* MnFe2Ni (#99), Cu-for-Ni substitution (Cu_Ni), 1/9 substitution: PBEsol (remark: doubtful) average DOS within approximately ±0.4 eV of the Fermi level 1.231 states/eV per atom, spin polarization P close to the Fermi level 11.47 %, total spin moment per cell 21.88 μB, highest spin moment of any atom 2.046 μB